Q: What does hybrid DFT (HSE06) give for KLi2P in R-3m?
A: The computed smallest direct band-gap energy Eg,dir is 1.37 eV.